r²SCAN predicts that Sr2MgPt4Ga3 [P-4m2] has a reflectance (450 nm) of 51 %, a reflectance (550 nm) of 60 %, a reflectance (633 nm) of 63 % and a reflectance (650 nm) of 65 %.

r2SCAN+rVV10 gives rhombohedral Cs$_2$ClF [R$\bar{3}$m] a distance to the next valence band of 0.00 eV.

r2SCAN+rVV10 predicts that triclinic C$_{22}$H$_{16}$N$_6$O$_{10}$Zn [P$\bar{1}$] has a nearest neighbours (O–H) of 0.98 Å, a nearest neighbours (C–H) of 1.08 Å, a nearest neighbours (C–O) of 1.21 Å, a nearest neighbours (O–N) of 1.24 Å, a nearest neighbours (C–N) of 1.32 Å and a nearest neighbours (C–C) of 1.38 Å.

r2SCAN+rVV10 gives monoclinic Na$_3$AcSc$_2$Te$_6$ [C2/m] a formation energy of -1.5 eV per atom.